Calculated properties

Crystal, Space group, Case, Method, Unit-cell parameter a [Å], b [Å], c-axis lattice parameter [Å], Mean distance between the dopant and its 4 nearest neighbours [Å], Volumetric strain based on volume per atom [%]
AgAlO2, Pna21, "Cd substituting for Ag, 1 in 8", r2SCAN, 5.425, 6.971, 5.419, 2.288, 0.622